Computed values

Crystal	Symmetry	System	Method	Remark	Result
glassy Y₂O₃	-	one H2O molecule, at one cell's lowest site, centred 2.21 Å from the nearest atom of the undisturbed glass, closest contact H to O 1.43 Å, at rest	r²SCAN+rVV10	a learned potential made the glass; for the intact gas, which may also react with the glass	7th highest harmonic normal-mode frequency of the gas species with the glass network fixed 430 cm^-1; 8th highest harmonic normal-mode frequency of the gas species with the glass network fixed 300 cm^-1; 9th highest harmonic normal-mode frequency of the gas species with the glass network fixed 260 cm^-1
In in place of one Si atom 0.4 Å below the Si-terminated TaSi2(10-12) surface	-	-	rev-vdW-DF2	-	height h of In above the top atoms of the bare surface 0.20 Å; displacement Δr of In from its nominal lattice site 0.57 Å; minimum In–Si interatomic distance 2.89 Å; minimum In–Ta interatomic distance 2.98 Å; QTAIM charge of In 0.06 e; maximum displacement of the host atoms 0.08 Å
CF on bare alpha-Al₂O₃(0001)	-	coverage 0.73 per nm², intact	rev-vdW-DF2//r²SCAN+rVV10	not checked against measurements; at best metastable, as a reacted form is lower in r2SCAN+rVV10	adsorption energy E_ads (negative = exothermic) -1.64 eV
WC	P6̄m2, No. 187	freestanding 0.71 nm (0001) film, 5 atomic layers, both faces W-terminated, 300 K, current along [11-20]	r²SCAN	not checked against measurements	G_ball/W 4.74 G₀/nm; ballistic conductance per unit area 0.517 ×10¹⁵ S/m²; specific ballistic conductance (G/A) divided by its bulk value 1.96; fraction of bulk conductivity at the same constant scattering time 1.75
non-crystalline InGaZnO₄	-	O atom (bonded to 1 In, 1 Ga and 1 Zn; 3.46 Å from the defect) at interstitial H (charge +1; as a hydroxyl; nearest metals Zn at 2.3 Å, Zn at 2.4 Å, Zn at 2.5 Å, In at 2.5 Å and In at 2.7 Å)	HSE06 on r²SCAN geometries	such values missed their lab check; a learned potential made the glass	¹⁷O quadrupolar coupling constant C_Q 4.00 MHz
AlH₃Cl* dissociation to AlH₂Cl* + H* on the (110) face of the γ phase of TiAl, Al-terminated	-	-	r²SCAN+rVV10//rev-vdW-DF2	the same calculation in rev-vdW-DF2 missed its lab check; a bond is so stretched that an adsorbate may be little more than its pieces; the slab's lower magnetic state isn't used	activation energy (E_a) relative to the adsorbed reactant state 0.13 eV
Si₃N₄	-	primary knock-on silicon atom, β-Si3N4 structure, bonded to 4 N, 182-atom cell at 0 K, kicked about 3° off the line of one of its bonds, away from that neighbour, 68° from pointing at a bonded neighbour, 87° from the c axis, on a line that passes 1.4 Å from the N atom 4.8 Å ahead, one trajectory after a recoil of 39.1 eV	r²SCAN molecular dynamics	-	time at which the potential energy reaches its maximum 73.2 fs; PKA displacement at the potential energy maximum 5.21 Å; closest approach between any two nitrogen atoms in the cell 2.36 Å; closest approach between any nitrogen atom and any silicon atom in the cell 1.45 Å; closest approach between any two silicon atoms in the cell 1.97 Å
Cu₂O(100) model of the Cu native oxide, with 5.6 bridging OH sites per nm²	-	reaction O-H* + RuCpEt(CO)2 → O-Ru(C5H5)(CO)2* + C2H6 (RuCpEt(CO)2 = dicarbonyl(cyclopentadienyl)(ethyl)ruthenium), 1.43 nm² cell	r²SCAN+rVV10	-	q_B(reacting O, TS) from Bader charge analysis -1.10 e; q_B(reacting H, TS) from Bader charge analysis 0.11 e; q_B(reacting Ru, TS) from Bader charge analysis 0.90 e; q_B(reacting C, TS) from Bader charge analysis -0.08 e
Si(100)-(2×1), with one NH2 and one H on each dimer, and every NH2 on the same side of the row	-	band of the Si-N stretch of NH2 bonded to Si (mixed with the motion of the slab's own bonds; one mode per cell) at the reacting site after the step N-H* + MoO2Cl2 → N-MoO2Cl* + HCl, 1.2 nm² cell	r²SCAN+rVV10	not checked against measurements; this method's intensities are noisy on Si and Ge, and weak ones by twofold or more; the product may have lower forms	infrared intensity per cell for polarization perpendicular to the surface 3.6 km/mol
W	Im3̄m, No. 229	under a constant hydrostatic pressure of 4 GPa, in shear on (112) along [-1-11], other stresses relaxed, stress and strain counted from the hydrostatic state	r²SCAN	-	strain along the plane normal under 1.4% shear 0.0 %; strain along the plane normal under 3.5% shear 0.0 %; strain along the plane normal under 7% shear 0.2 %; strain along the plane normal under 10.5% shear 0.5 %; strain along the plane normal under 14% shear 0.9 %; strain along the plane normal under 17.5% shear 1.5 %
isolated slab with 8 metal-atom layers built from bulk P21/c HfO₂ in the (011) orientation	-	bare	one-shot HSE06 on r²SCAN+rVV10 orbitals and geometries	not checked against measurements; the k-mesh can miss a band edge	IP (average of both sides) 7.11 eV; depth of the conduction band minimum below the vacuum level, averaged over both faces 1.60 eV; computed band gap E_g (counting any surface states) 5.50 eV
Ge(001)-(2×1) with all other surface sites capped by H	-	reaction Cl* + H* → HCl(g) (recombinative desorption) at the two atoms of one dimer (Ge-Cl and Ge-H), 2.56 nm² cell	HSE06-D3(BJ)//r²SCAN+rVV10 with a ωB97M-V cluster correction	r2SCAN+rVV10 missed its lab check on barriers; a lower path may exist; no saddle was found	activation barrier 2.16 eV